Q: What does PBE give for Mg2Cd3O5 [No. 160]?
A: The formation energy is -1.65 eV/atom.

Q: What does PBE give for lacunar spinel V4GeS8?
A: The formation energy is -0.86 eV/atom.

Q: What does PET-MAD-S 1.6 (machine-learned potential) give for Pb5S3Te2 [No. 139]?
A: The formation energy is -0.58 eV/atom.

Q: What does MACE-MPA-0 (machine-learned potential) give for PbScO3 [No. 221]?
A: The formation energy is -2.13 eV/atom.

Task: estimate the r2SCAN+D4 result for Cu4C2N3F3 [No. 189] (remark: doubtful: it includes the strain energy of another functional's geometry).
Answer: formation energy 0.28 eV/atom

Task: estimate the PBE result for Sn3SiO8 [R-3].
Answer: formation energy -1.55 eV/atom

Measurements on ZrZn2 (Fd-3m) find a formation enthalpy of -148 kJ/mol (298 K).
Task: estimate the r²SCAN result for C15 ZrZn2 [No. 227] (remark: doubtful: it includes the strain energy of another functional's geometry).
Answer: formation energy -0.32 eV/atom

Q: What does SevenNet-l3i5 (machine-learned potential) give for anti-Ruddlesden-Popper Ba4Sb2O [No. 139]?
A: The formation energy is -1.53 eV/atom.